When a substitutional As impurity at the P site (3-fold site) in Ba₃Cu₄P₄ in P3̄m1, trigonal (substitution level 1/12) is calculated with r2SCAN meta-GGA, the unit-cell edge length a is 4.100 Å, the length of lattice vector c is 16.69 Å, the ⟨d⟩ from the doped site to its 3 NNs is 2.450 Å and the ΔV_atom/V_atom is 0.810 %. We ran r2SCAN meta-GGA on a neutral Pd monovacancy (site 1 of 4) in Sc₂HfPd₉ in P4/mmm, tetragonal (simulation box of 24 atoms) and found that its DOS near EF (about ±0.4 eV) is 0.418 states/eV per atom. We ran HSEsol on the (100) face of ZrRh₂ in Pnma, orthorhombic (thickness t = 8.3 Å) (remark: doubtful: it includes the strain energy of another functional's geometry) and found that its surface energy is 2.36 J/m^2. When Ti₂Co₂NiSi₄ in P3̄m1, trigonal is calculated with MACE-MPA-0 (machine-learned potential), the volume per atom is 14.2 Å³/atom. When the neutral Ti self-interstitial in TiAl₇ in C2/m, monoclinic (simulation box of 32 atoms) is calculated with SCAN+rVV10, the DOS near EF (about ±0.4 eV) is 0.467 states/eV per atom. We ran MACE-MPA-0+D3(BJ) (machine-learned potential) on a substitutional Sb impurity at the Se site in ordered ZnSe₀.₅Te₀.₅ in P4̄m2, tetragonal (substitution level 1/8) and found that its substitution energy E_sub is 1.75 eV. We ran r2SCAN meta-GGA on the (110) surface of HfZr5In4 in P4/mmm (6.6 Å film) and found that its workfunction is 3.88 eV. When NbCrPt₁₄ in P1̄, triclinic is calculated with GGA-PBEsol, the E_form is -0.25 eV/atom. We ran HSE06 hybrid DFT on the (11-20) surface of InAu2Sb in P-6m2 (6.5 Å film) (remark: doubtful: it includes the strain energy of another functional's geometry) and found that its surface energy is 0.66 J/m^2. When Au6CuAgSn6 in R3 is calculated with GGA-PBEsol, the DOS near EF (about ±0.4 eV) is 0.346 states/eV per atom, the maximum phonon frequency at Γ (simulation cell) is 166.6 cm⁻¹ and the energy of mixing ΔE_mix (reference states: Au₃AgSn₃ and Au₃CuSn₃, both in space group R3̄) is 0.010 meV per atom. When a substitutional Co impurity at the Cu site in ScPd₂Cu in P4/mmm, tetragonal (substitution level 1/8) is calculated with r2SCAN meta-GGA, the substitution energy E_sub is 0.39 eV. We ran HSE06 hybrid DFT on the (112̄0) face of CaHgSn in P6₃mc, hexagonal (thickness t = 9.6 Å) and found that its E_vac − E_VBM is 3.61 eV. When a substitutional Fe impurity at the Al site (site 3 of 6) in RuCu₃Al₆ in P3m1, trigonal (substitution level 1/24) is calculated with HSEsol, the DOS near EF (about ±0.4 eV) is 0.190 states/eV per atom, the spin polarization ratio near the Fermi energy is -1.31 %, the net spin magnetisation per cell is 4.128 μB and the largest local magnetic moment (spin contribution) is 3.554 μB. We ran PBEsol+SOC on the (110) face of Rh₄Co in I4/m, tetragonal (thickness t = 4.2 Å) and found that its net magnetic moment μ is 0.94 Bohr magnetons per atom. When RbKSc₂S₄ in P6̄m2, hexagonal is calculated with AM05, the calculated width of the largest electronic gap close to EF is 1.735 eV and the calculated energy gap between occupied and unoccupied states is 1.735 eV. When ZrCu2Ga in Fm-3m is calculated with r2SCAN+SOC, the volume per atom is 14.8 Å³/atom. We ran AM05 on the (10-10) surface of Ti3Pd3Ge2Si in P-62m (11.3 Å film) and found that its workfunction is 3.37 eV. We ran HSE06+D3(BJ) on neutral antisite S on the Se sublattice (site 1 of 3) in ordered InSe₀.₇₅S₀.₂₅ in Imm2, orthorhombic (simulation box of 32 atoms) and found that its calculated width of the largest electronic gap close to EF is 1.286 eV and its calculated energy gap between occupied and unoccupied states is 1.286 eV. When a substitutional Cl impurity at the O site (2-fold site) in MnHfAs₂O₈ in I4̄m2, tetragonal (substitution level 1/24) is calculated with GGA-PBEsol (remark: not the ground state), the calculated energy gap between occupied and unoccupied states is 0.000 eV. We ran r2SCAN meta-GGA on P substituting for Te (site 1 of 2) in Ge4SSeTe2 in R3m (1 in 8) and found that its unit-cell edge length a is 3.965 Å, its length of lattice vector c is 43.10 Å, its ⟨d⟩ from the doped site to its 6 NNs is 2.807 Å and its ΔV_atom/V_atom is -2.615 %. When the (101̄0) face of Zr₃Pt₂AuAl₃ in P6̄2m, hexagonal (thickness t = 17.7 Å) is calculated with HSE12s, the calculated VBM–CBM gap is 0.00 eV. When a substitutional Cu impurity at the Zn site in B2 ZrZn (substitution level 1/16) is calculated with GGA-PBEsol, the substitution energy E_sub is 0.44 eV. We ran PET-OMAD-S (machine-learned potential) on neutral antisite As on the P sublattice in In₂AlPAs₂ in I4̄m2, tetragonal (pure-element reservoirs, 30-atom supercell) and found that its defect formation energy is 0.04 eV. When the (110) surface of Pt3AuZn2 in P4/mmm (10.1 Å film) is calculated with HSE06 hybrid DFT (remark: doubtful: it includes the strain energy of another functional's geometry), the surface energy is 1.53 J/m^2. We ran PBEsol+SOC on Ca₃FeN₃ in Cmcm, orthorhombic and found that its net magnetic moment μ is 0.32 Bohr magnetons per atom. We ran rev-vdW-DF2 on C substituting for B in BaPt4B4 in I4/m (1 in 12) and found that its DOS near EF (about ±0.4 eV) is 0.247 states/eV per atom. We ran HISS+SOC on the (100) face of In₅GaSb₆ in C2, monoclinic (thickness t = 6.8 Å) and found that its calculated minimum vertical band gap is 0.819 eV. We ran r2SCAN+rVV10 on Cr₂Ga₂Se₅S in Cm, monoclinic and found that its E_form is -0.80 eV/atom. We ran HSE06 hybrid DFT on the neutral Sb self-interstitial in In₇As₂Sb₅ in P1, triclinic (simulation box of 42 atoms) (remark: doubtful: the step to a band edge, which was taken from another method's bands, may not hold here) and found that its calculated energy gap between occupied and unoccupied states is 0.161 eV. When a neutral V vacancy in TiVAl2 in P4/mmm (36-atom cell, from the pure elements) is calculated with rMS-RPBEl (remark: doubtful: it includes the strain energy of another functional's geometry), the defect formation energy is 1.76 eV. We ran CAM-B3LYP on a neutral Al monovacancy in GaAlBN₃ in P2₁, monoclinic (simulation box of 36 atoms) (remark: doubtful) and found that its calculated width of the largest electronic gap close to EF is 3.011 eV. When a neutral Pt monovacancy in Sr₃Pt₄Zn₄ in I4̄2m, tetragonal (pure-element reservoirs, 33-atom supercell) is calculated with PET-OMat-S (machine-learned potential), the defect formation energy is 1.25 eV.